Relaxed structures from a DFT study of Ca on Hf's site next to N on O's site in HfO2 (P21/c); at a 3-fold site of O

They can include metastable forms, forms that only their symmetry keeps from distorting, and reference structures, such as a clean host or a free molecule. Many lattices were held, and may come from another functional. Learned potentials proposed many of the starting structures, and made any amorphous part.

A supercell with the defect (1 Ca, 31 Hf, 1 N and 63 O atoms, charge +3), relaxed in r2SCAN:
96
Lattice="1.7293 0 -10.4475 9.3624 0 5.2101 -5.1136 -10.3633 0.0068" pbc="T T T"
Hf 0.383 -2.393 -9.383
Ca -2.531 -10.259 -8.913
O 4.535 -0.776 -8.605
O -0.999 -6.82 -8.385
O 1.183 -9.051 -7.979
O 1.024 -3.894 -7.962
O 1.582 -6.437 -7.782
O 1.445 -1.421 -7.691
O -1.468 -8.796 -7.273
N -0.744 -7.617 -7.179
O 3.362 -4.239 -7.032
Hf 5.258 -0.252 -6.781
Hf 5.044 -5.347 -6.74
Hf 0.108 -5.231 -6.71
Hf 2.212 -7.983 -6.311
Hf 7.326 -2.868 -6.303
Hf 2.224 -2.721 -6.287
O -1.338 -6.87 -6.126
O 3.902 -6.878 -6.028
O 3.863 -1.529 -6.015
O 0.623 -9.106 -5.353
O 5.873 -8.984 -5.348
O 0.662 -3.892 -5.325
O 5.688 -3.904 -5.307
O 1.007 -6.432 -5.144
O 6.236 -6.41 -5.115
O 6.241 -1.286 -5.133
O 1.101 -1.241 -5.093
O -2.19 -8.712 -4.557
O 8.098 -3.655 -4.453
O 2.926 -8.636 -4.413
O 2.935 -3.416 -4.394
Hf -0.461 -7.631 -4.101
Hf 4.655 -7.581 -4.128
Hf -0.453 -2.375 -4.114
Hf 4.637 -2.32 -4.129
Hf 1.76 -10.178 -3.712
Hf -3.385 -10.149 -3.665
Hf 1.767 -4.959 -3.689
Hf 6.744 -4.959 -3.697
O -1.702 -6.178 -3.397
O 3.464 -6.034 -3.448
O 8.549 -0.919 -3.435
O 3.456 -0.836 -3.385
O 0.173 -9.043 -2.742
O 0.154 -3.873 -2.72
O 5.302 -3.843 -2.727
O 5.196 -9.007 -2.598
O 0.661 -6.542 -2.526
O 5.72 -6.498 -2.5
O 0.702 -1.324 -2.505
O 5.774 -1.349 -2.516
O 7.671 -4.385 -1.88
O 2.454 -9.566 -1.801
O 2.456 -4.334 -1.793
O -2.617 -9.409 -1.733
Hf -0.889 -5.412 -1.537
Hf 4.165 -5.368 -1.529
Hf 9.304 -0.27 -1.541
Hf 4.204 -0.228 -1.525
Hf 1.369 -8.016 -1.152
Hf 1.298 -2.775 -1.081
Hf 6.446 -2.828 -1.094
Hf 6.11 -7.976 -1.036
O 3.079 -6.96 -0.847
O 8.151 -1.772 -0.797
O 3.043 -1.713 -0.804
O -2.118 -6.913 -0.539
O -0.252 -9.099 -0.129
O -0.244 -3.972 -0.114
O 4.879 -3.935 -0.121
O 4.748 -9.148 -0.042
O 0.152 -1.348 0.025
O 5.312 -6.451 0.122
O 0.349 -6.416 0.062
O 5.394 -1.267 0.09
O 1.994 -8.596 0.821
O 7.216 -3.518 0.774
O 2.062 -3.374 0.823
Hf -0.972 -7.557 1.055
Hf 3.705 -7.553 1.113
Hf 3.808 -2.341 1.087
Hf 0.961 -10.207 1.526
Hf 5.992 -4.954 1.511
Hf 0.936 -4.887 1.501
O 2.609 -5.994 1.793
O 7.776 -0.87 1.828
O 4.42 -9.002 2.5
O 4.441 -3.84 2.507
O 4.879 -6.484 2.699
O 5.039 -1.36 2.746
O 6.761 -4.363 3.381
O 1.674 -9.492 3.458
Hf 8.494 -0.221 3.733
Hf 5.497 -7.88 4.016
O 7.24 -1.731 4.418

A supercell with the defect (1 Ca, 31 Hf, 1 N and 63 O atoms, charge +3), relaxed in HSE06:
96
Lattice="1.7293 0 -10.4475 9.3624 0 5.2101 -5.1136 -10.3633 0.0068" pbc="T T T"
Hf 0.376 -2.393 -9.382
Ca -2.53 -10.261 -8.91
O 4.524 -0.802 -8.581
O -0.997 -6.894 -8.37
O 1.194 -9.059 -7.985
O 1.029 -3.899 -7.969
O 1.568 -6.437 -7.784
O 1.436 -1.423 -7.683
O -1.461 -8.816 -7.247
N -0.747 -7.639 -7.187
O 3.369 -4.223 -7.048
Hf 5.256 -0.254 -6.776
Hf 5.038 -5.346 -6.742
Hf 0.112 -5.224 -6.709
Hf 2.217 -7.986 -6.311
Hf 7.331 -2.866 -6.304
Hf 2.232 -2.716 -6.285
O -1.321 -6.886 -6.152
O 3.891 -6.861 -6.011
O 3.859 -1.522 -5.998
O 0.641 -9.106 -5.352
O 5.887 -8.979 -5.352
O 0.674 -3.889 -5.333
O 5.695 -3.899 -5.313
O 0.999 -6.428 -5.14
O 6.226 -6.406 -5.11
O 6.231 -1.285 -5.126
O 1.094 -1.24 -5.086
O -2.191 -8.705 -4.553
O 8.098 -3.659 -4.466
O 2.943 -8.652 -4.432
O 2.945 -3.424 -4.408
Hf -0.462 -7.631 -4.102
Hf 4.653 -7.577 -4.128
Hf -0.454 -2.372 -4.115
Hf 4.632 -2.313 -4.127
Hf 1.768 -10.175 -3.711
Hf -3.381 -10.143 -3.663
Hf 1.774 -4.956 -3.688
Hf 6.734 -4.946 -3.704
O -1.701 -6.181 -3.39
O 3.454 -6.047 -3.432
O 8.543 -0.93 -3.418
O 3.448 -0.842 -3.37
O 0.185 -9.039 -2.75
O 0.165 -3.872 -2.726
O 5.31 -3.836 -2.733
O 5.204 -9.001 -2.595
O 0.654 -6.539 -2.522
O 5.711 -6.489 -2.496
O 0.696 -1.318 -2.498
O 5.764 -1.343 -2.509
O 7.68 -4.384 -1.899
O 2.466 -9.547 -1.819
O 2.47 -4.313 -1.812
O -2.612 -9.398 -1.741
Hf -0.888 -5.409 -1.54
Hf 4.161 -5.367 -1.529
Hf 9.303 -0.266 -1.541
Hf 4.2 -0.226 -1.524
Hf 1.375 -8.013 -1.154
Hf 1.302 -2.772 -1.079
Hf 6.452 -2.826 -1.092
Hf 6.116 -7.972 -1.036
O 3.069 -6.941 -0.83
O 8.142 -1.754 -0.78
O 3.034 -1.692 -0.784
O -2.118 -6.909 -0.528
O -0.243 -9.095 -0.136
O -0.232 -3.971 -0.12
O 4.895 -3.935 -0.129
O 4.759 -9.142 -0.046
O 0.143 -1.352 0.029
O 5.307 -6.453 0.127
O 0.346 -6.417 0.064
O 5.387 -1.269 0.098
O 2.007 -8.613 0.803
O 7.229 -3.531 0.755
O 2.077 -3.395 0.803
Hf -0.965 -7.562 1.051
Hf 3.703 -7.553 1.112
Hf 3.805 -2.34 1.089
Hf 0.969 -10.208 1.53
Hf 6.001 -4.952 1.51
Hf 0.939 -4.887 1.5
O 2.597 -6.012 1.812
O 7.769 -0.888 1.848
O 4.431 -8.999 2.497
O 4.454 -3.842 2.501
O 4.872 -6.481 2.706
O 5.034 -1.357 2.755
O 1.689 -9.477 3.442
O 6.773 -4.349 3.367
Hf 8.493 -0.222 3.735
Hf 5.501 -7.876 4.014
O 7.23 -1.716 4.438

A supercell with the defect (1 Ca, 31 Hf, 1 N and 63 O atoms, charge +3), relaxed in PBEsol:
96
Lattice="1.7293 0 -10.4475 9.3624 0 5.2101 -5.1136 -10.3633 0.0068" pbc="T T T"
Hf 0.382 -2.388 -9.383
Ca -2.535 -10.26 -8.913
O 4.526 -0.78 -8.598
O -0.996 -6.82 -8.383
O 1.178 -9.053 -7.975
O 1.028 -3.889 -7.957
O 1.587 -6.436 -7.781
O 1.446 -1.42 -7.696
O -1.463 -8.796 -7.267
N -0.743 -7.617 -7.178
O 3.366 -4.24 -7.033
Hf 5.261 -0.257 -6.778
Hf 5.046 -5.354 -6.74
Hf 0.113 -5.234 -6.712
Hf 2.206 -7.987 -6.312
Hf 7.323 -2.874 -6.302
Hf 2.223 -2.727 -6.288
O -1.337 -6.87 -6.127
O 3.899 -6.879 -6.027
O 3.864 -1.534 -6.013
O 5.872 -8.988 -5.35
O 0.621 -9.107 -5.348
O 0.662 -3.892 -5.322
O 5.689 -3.906 -5.305
O 1.006 -6.431 -5.142
O 6.236 -6.413 -5.12
O 6.242 -1.286 -5.133
O 1.101 -1.241 -5.095
O -2.191 -8.706 -4.556
O 8.099 -3.654 -4.453
O 2.927 -8.636 -4.416
O 2.937 -3.417 -4.395
Hf -0.459 -7.626 -4.099
Hf 4.656 -7.578 -4.129
Hf -0.45 -2.369 -4.114
Hf 4.638 -2.316 -4.13
Hf 1.757 -10.172 -3.712
Hf -3.386 -10.142 -3.666
Hf 1.766 -4.954 -3.689
Hf 6.742 -4.957 -3.698
O -1.703 -6.175 -3.397
O 3.462 -6.036 -3.447
O 8.546 -0.919 -3.434
O 3.454 -0.836 -3.386
O 0.174 -9.042 -2.739
O 0.154 -3.872 -2.716
O 5.303 -3.842 -2.726
O 5.198 -9.008 -2.601
O 0.66 -6.543 -2.526
O 5.721 -6.499 -2.505
O 0.7 -1.323 -2.506
O 5.772 -1.35 -2.516
O 7.673 -4.386 -1.881
O 2.457 -9.565 -1.803
O 2.459 -4.333 -1.796
O -2.616 -9.408 -1.74
Hf -0.888 -5.417 -1.536
Hf 4.167 -5.373 -1.53
Hf 9.307 -0.274 -1.541
Hf 4.205 -0.233 -1.525
Hf 1.366 -8.02 -1.152
Hf 1.293 -2.78 -1.082
Hf 6.445 -2.834 -1.095
Hf 6.107 -7.978 -1.036
O 3.078 -6.962 -0.846
O 8.149 -1.771 -0.795
O 3.037 -1.71 -0.801
O -2.117 -6.916 -0.537
O -0.252 -9.101 -0.127
O -0.245 -3.971 -0.112
O 4.881 -3.935 -0.122
O 4.747 -9.15 -0.042
O 0.152 -1.346 0.025
O 0.352 -6.411 0.06
O 5.31 -6.448 0.119
O 5.391 -1.266 0.087
O 1.992 -8.592 0.82
O 7.218 -3.515 0.774
O 2.067 -3.375 0.82
Hf -0.967 -7.554 1.056
Hf 3.707 -7.548 1.112
Hf 3.81 -2.335 1.089
Hf 0.957 -10.202 1.525
Hf 0.936 -4.882 1.501
Hf 5.991 -4.948 1.51
O 2.609 -5.994 1.795
O 7.773 -0.868 1.828
O 4.418 -9.001 2.499
O 4.442 -3.84 2.508
O 4.879 -6.486 2.694
O 5.038 -1.362 2.744
O 6.762 -4.364 3.382
O 1.671 -9.493 3.455
Hf 8.493 -0.223 3.732
Hf 5.494 -7.885 4.014
O 7.236 -1.728 4.419

A supercell with the defect (1 Ca, 31 Hf, 1 N and 63 O atoms, charge +3), relaxed in RPBE:
96
Lattice="1.7293 0 -10.4475 9.3624 0 5.2101 -5.1136 -10.3633 0.0068" pbc="T T T"
Hf 0.393 -2.386 -9.386
Ca -2.514 -10.247 -8.918
O 4.573 -0.711 -8.664
O -1.02 -6.83 -8.411
O 1.181 -9.042 -7.969
O 1.012 -3.881 -7.953
O 1.589 -6.432 -7.784
O 1.469 -1.41 -7.705
O -1.474 -8.813 -7.261
N -0.751 -7.624 -7.181
O 3.34 -4.273 -6.996
Hf 5.26 -0.247 -6.791
Hf 5.049 -5.349 -6.737
Hf 0.105 -5.233 -6.71
Hf 2.207 -7.98 -6.309
Hf 7.324 -2.871 -6.299
Hf 2.216 -2.723 -6.291
O -1.35 -6.865 -6.126
O 3.926 -6.913 -6.063
O 3.868 -1.538 -6.052
O 0.605 -9.113 -5.347
O 5.868 -8.988 -5.333
O 0.648 -3.898 -5.313
O 5.673 -3.906 -5.297
O 1.017 -6.434 -5.148
O 6.25 -6.41 -5.119
O 6.254 -1.287 -5.142
O 1.113 -1.238 -5.101
O -2.2 -8.705 -4.545
O 2.897 -8.6 -4.376
O 8.098 -3.65 -4.433
O 2.913 -3.387 -4.363
Hf -0.462 -7.631 -4.1
Hf 4.656 -7.586 -4.125
Hf -0.452 -2.373 -4.114
Hf 4.637 -2.321 -4.132
Hf 1.752 -10.179 -3.712
Hf -3.389 -10.149 -3.661
Hf 1.763 -4.962 -3.688
Hf 6.743 -4.962 -3.693
O 3.486 -6 -3.482
O 8.564 -0.893 -3.467
O -1.699 -6.169 -3.41
O 3.471 -0.812 -3.41
O 0.157 -9.043 -2.731
O 0.137 -3.87 -2.713
O 5.285 -3.843 -2.718
O 5.188 -9.016 -2.603
O 0.673 -6.548 -2.534
O 5.725 -6.507 -2.503
O 5.786 -1.356 -2.526
O 0.715 -1.33 -2.509
O 7.655 -4.401 -1.86
O 2.428 -9.606 -1.766
O 2.425 -4.378 -1.751
O -2.63 -9.432 -1.702
Hf -0.888 -5.415 -1.537
Hf 4.165 -5.369 -1.526
Hf 9.307 -0.275 -1.545
Hf 4.206 -0.232 -1.523
Hf 1.367 -8.019 -1.153
Hf 1.292 -2.776 -1.082
Hf 6.441 -2.83 -1.095
Hf 6.097 -7.983 -1.032
O 3.107 -7.004 -0.881
O 3.066 -1.756 -0.841
O 8.174 -1.809 -0.83
O -2.113 -6.916 -0.548
O -0.265 -9.107 -0.123
O -0.257 -3.972 -0.107
O 4.861 -3.936 -0.111
O 4.728 -9.158 -0.032
O 0.17 -1.331 0.025
O 0.361 -6.408 0.054
O 5.318 -6.444 0.121
O 5.411 -1.265 0.079
O 7.201 -3.496 0.799
O 1.962 -8.553 0.858
O 2.028 -3.317 0.872
Hf -0.971 -7.556 1.054
Hf 3.704 -7.552 1.117
Hf 3.81 -2.337 1.087
Hf 0.955 -10.206 1.524
Hf 5.986 -4.952 1.514
Hf 0.934 -4.881 1.502
O 2.637 -5.951 1.755
O 7.8 -0.83 1.793
O 4.406 -9 2.511
O 4.425 -3.834 2.518
O 4.889 -6.49 2.695
O 5.049 -1.368 2.735
O 6.744 -4.387 3.404
O 1.651 -9.525 3.497
Hf 8.498 -0.213 3.736
Hf 5.498 -7.883 4.027
O 7.264 -1.758 4.386
